First-principles data

| Formula | Symmetry | Method | Result |
|---|---|---|---|
| NbV2Ru6Zn3 | Immm | r²SCAN | density 10.10 g/cm³; mean distance to the nearest neighbour 2.579 Å; lattice constant a 4.263 Å; lattice constant b 6.025 Å; lattice constant c 12.78 Å; mean distance from Nb to its 8 nearest neighbours 2.659 Å |
| ordered Sn0.5Ge0.5SSe | P222 | r²SCAN+D3(BJ) | density 3.909 g/cm³; mean distance to the nearest neighbour 2.333 Å; lattice constant a 6.155 Å; lattice constant b 6.272 Å; lattice constant c 9.098 Å; mean distance from Sn to its 4 nearest neighbours 2.478 Å |
| RhNiSiGe3 | Cm | r²SCAN | density 7.239 g/cm³; mean distance to the nearest neighbour 2.424 Å; mean distance from Si to its 4 nearest neighbours 2.458 Å; mean distance from Ge to its 4 nearest neighbours 2.484 Å |
| LuPd3Au | Cm | r²SCAN | density 13.49 g/cm³; mean distance to the nearest neighbour 2.816 Å; lattice constant a 9.025 Å; lattice constant b 4.103 Å; lattice constant c 6.391 Å; β of the conventional cell 134.1 ° |